{"formula": "a free-standing (101) film of 5 cation layers cut from tetragonal (P42/nmc) HfO2", "case": "indexed on a 3.6 × 3.6 × 5.2 Å cell, with 3 NH3 taken up on each face per 45 Å² cell", "xc": "r2SCAN+rVV10", "remark": "not checked against measurements; it may have no barrier to the lower form; only metastable", "tensile surface stress along the 7.13 Å in-plane lattice vector (compression negative) [N/m]": 0.09, "transverse surface stress (90° to the 7.13 Å cell axis, tensile > 0) [N/m]": -1.78, "shear surface stress abs(f12) (axis 1 along the 7.13 Å lattice vector) [N/m]": 1.19}